Calculated properties

According to TASK, C on Si's site near the interface of SiO2 on 4H-SiC(1-100) (2.8 Å into the 4H-SiC from interface 1, at a site bonded to 4 C) (remark: one site in one model; not converged with the cell's size; the same calculation in HSE06 missed its lab check) has a disproportionation energy U_eff for 2 D^q → D^(q+1) + D^(q−1), q = -1 of -0.09 eV.
At the LC-ωPBE-D3(BJ)/SMD//B3LYP-D4 level, the aqueous cleavage of the Ge-Ge bond of GeHF2-GeH3 (a cluster model of germanium) by HF2⁻ (3 further explicit waters, etchant at 1 mol/L, associative path) (remark: this method missed its lab check; no saddle was found, so a constrained structure stands in for it) shows a first transition-state free energy with respect to infinitely separated reactants (germanium–fluorine bond formation and hydrogen transfer, 25 °C) of 31.0 kJ/mol.
At the r2SCAN+rVV10//rev-vdW-DF2 level, the reaction Ru(C2H5)Cp(CO)2* → Ru(CH3CH)Cp(CO)2* + H* on Ru(0001) (remark: this method puts whole depositions too far uphill) shows an energy change of the surface reaction, each species adsorbed on its own of -0.84 eV.
According to B2GP-PLYP-D3(BJ)//ωB97X-D3(BJ), the loss of NH2 from YBr2(NH2) to give YBr2 in the gas phase (remark: not checked against measurements) has a 0 K bond dissociation energy of 4.25 eV.